hexagonal Mg₃ReH₇ [P6₃/mmc]
functional: DFT-r2SCAN
formation enthalpy: -0.31 eV atom⁻¹